Calculated properties

## LiPdGa2 in Fm-3m
PET-OMat-S (machine-learned potential) results
formation energy: -0.51 eV/atom

## CaAgZn2Al in Imm2
SCAN results
remark: doubtful: it includes the strain energy of another functional's geometry
formation energy: -0.29 eV/atom

## RhSb in P213
AM05 results
remark: doubtful: it includes the strain energy of another functional's geometry
formation energy: -0.29 eV/atom

## Hf3TaC4 in Pmmm
DFT-PBEsol results
formation energy: -0.95 eV/atom

## AgCuAl4 in P4/mmm
DFT (LDA) results
formation energy: -0.15 eV/atom

## ZrNbW2N4 in Pmm2
AM05 results
remark: doubtful: it includes the strain energy of another functional's geometry
formation energy: -1.08 eV/atom

## BaScAgS2Se in Cmcm
rev-vdW-DF2 results
formation energy: -1.59 eV/atom

## CaLa2PtO in P4/mmm
SevenNet-l3i5 (machine-learned potential) results
formation energy: -1.49 eV/atom

## Rh5Pt in Cmmm
DFT-PBEsol results
formation energy: -0.02 eV/atom

## Ge3Si6C in R3m
PET-OMAD-S (machine-learned potential) results
formation energy: 0.20 eV/atom

## ordered Hf0.5Zr0.5Mo2 in F-43m
DFT-r2SCAN results
formation energy: -0.15 eV/atom

## TiMo5Pt2 in P-4m2
DFT-HSE06 results
remark: doubtful: it includes the strain energy of another functional's geometry
formation energy: -0.22 eV/atom

## Cu2WBr6 in R-3
rVV10 results
formation energy: -0.58 eV/atom

## LiAgGa2Te4 in I-4
PET-OMAD-S (machine-learned potential) results
formation energy: -0.40 eV/atom

## Ti3Ru4Al in R-3m
OFR2 results
remark: doubtful: it includes the strain energy of another functional's geometry
formation energy: -0.80 eV/atom

## CaNiC in P42/mmc
SOGGA results
formation energy: 0.09 eV/atom

## Pb3SeTe2 in Immm
PET-MAD-S 1.6 (machine-learned potential) results
formation energy: -0.56 eV/atom

## In3Ga2Bi2 in C2/m
DFT-r2SCAN results
remark: doubtful: it relaxed to a cell whose proportions differ from the given one's by over 8%
formation energy: 0.06 eV/atom

## Ta4BN in I-4m2
DFT-PBEsol results
formation energy: -0.58 eV/atom

## Y3GeTe2 in P-3m1
DFT-HSE06 results
remark: doubtful: it includes the strain energy of another functional's geometry
formation energy: -1.47 eV/atom

## CdMg4S4Se in I-4m2
SevenNet-0 (machine-learned potential) results
formation energy: -1.22 eV/atom

## LuAu4 in I4/mmm
optB86b-vdW results
remark: doubtful: it includes the strain energy of another functional's geometry
formation energy: -0.47 eV/atom

## BeCu2 in I4/mmm
SCAN+rVV10 results
formation energy: -0.14 eV/atom

## SrCa4Bi2O2 in Pmm2
DFT-HSE06 results
formation energy: -1.84 eV/atom

## Cd2Hg2ZnSe5 in R3m
revTPSS results
remark: doubtful: it includes the strain energy of another functional's geometry
formation energy: -0.39 eV/atom

## K2Mg2PBi in P4mm
r2SCAN+D4 results
formation energy: -0.65 eV/atom

## HfTiAl4 in F-43m
SCAN results
formation energy: -0.41 eV/atom

## CaCoMnGe2 in I-4m2
LAK results
remark: doubtful: it includes the strain energy of another functional's geometry
formation energy: -0.27 eV/atom

## KInO2 in P-3m1
RPA@r2SCAN results
formation energy: -1.79 eV/atom

## Ca2MgNP in P4/mmm
DFT-PBEsol results
formation energy: -1.00 eV/atom

## In2Al2NAs3 in P-4m2
DFT-HSE06 results
formation energy: -0.27 eV/atom

## O3-NiO2
r2SCAN+D3(BJ) results
formation energy: -0.89 eV/atom